Calculated properties

| Compound | Symmetry | System | Functional | Remark | Result |
|---|---|---|---|---|---|
| zirconium carbide | Fm-3m | germanium impurity atoms dissolved, rich limits from the elemental reference phases or the onset of spontaneous vacancy formation, neglecting secondary compound phases | PBEsol on r²SCAN geometries | the same calculation in r2SCAN missed its lab check; this route is in doubt | equilibrium activation energy Q for diffusion via Zr vacancies in the Zr-rich limit, measured from its lowest-energy site 13.37 eV; activation energy for Zr-vacancy-mediated diffusion at equilibrium under C-rich conditions, referenced to the most stable site 10.47 eV |
| zirconium disilicide | Cmcm | vanadium impurity atoms dissolved, rich limits from the elemental reference phases or the onset of spontaneous vacancy formation, neglecting secondary compound phases | r²SCAN | this method missed its lab check; this route is in doubt | equilibrium activation energy Q for diffusion via Zr vacancies in the Zr-rich limit, measured from its lowest-energy site 8.70 eV; activation energy for Zr-vacancy-mediated diffusion at equilibrium under Si-rich conditions, referenced to the most stable site 5.76 eV |